First-principles data

Within r2SCAN, Pd_i migration in NbSi2 (space group P6_222) is found to have a QTAIM charge of Pd in the ground-state configuration of -2.21 e, a magnetic moment of Pd in the lowest-energy state of 0 Bohr magnetons, a ground-state relaxation volume of 24.1 Å3, a shortest Pd-Si distance in the lowest-energy state of 2.21 Å and a shortest Pd-Nb distance in the lowest-energy state of 2.73 Å.

Within r2SCAN, Pd_N in HfN (space group Fm-3m) is found to have a q_Bader(Pd) of -1.74 e, a local magnetic moment on Pd of 0 Bohr magnetons, a relaxation volume ΔV_rel of 15.5 Å3 and a minimum Pd-Hf distance of 2.47 Å.